Calculated properties

Within DFT (LDA), the (100) surface of ScNiCu (Cmcm) (7.9 Å film) is found to have a workfunction of 3.84 eV.